Simulation summary

formula, symmetry, system, method, remark, "site energy at 1.6 Å from the fault center toward the cation face, next to 3 C [eV]", "site energy at 4.1 Å from the fault center toward the cation face, next to 4 C [eV]"
SiC, "F4̄3m, no. 216", "Cu interstitial at the (111) intrinsic stacking fault, q = +1, with respect to the lowest-energy bulk site on the polar fault's low-energy side", PBEsol on rescaled r2SCAN geometries (VASP), not checked against measurements; uncertain by about 0.01 eV from the potential step across the fault, 0.366, 0.021